Simulation summary

## Ag3TaS4 (Pmn21)
r²SCAN results
calculated Eg^dir (with SOC): 1.96 eV